According to r2SCAN+DMFT at 600 K with a fixed double counting, paramagnetic, cubic Ti4As3 [I-43d, No. 220] has a DMFT-calculated electronic gap of the paramagnet of 0.0 eV, a DMFT mass enhancement of 1.23, a DMFT Sommerfeld coefficient per mole of formula units of 19.1 mJ/(mol K²), a highest DMFT-calculated instantaneous local moment along the quantization axis of 1.61 μB and a largest long-lived local moment of the paramagnet along a single axis from dynamical mean-field theory of 0.17 μB.
At the DFT (r2SCAN) level, the (10-10) surface of CrS [P63/mmc] shows a work function φ of 5.15 eV.